| Formula | System | Functional | E(ε) − E(0) [meV/atom] | Uniaxial stress σ (positive in tension) [GPa] |
|---|---|---|---|---|
| wurtzite cadmium sulfide | -1% axial strain in the [11-20] direction | vdW-DF-C09 | 0.291 | -0.405 |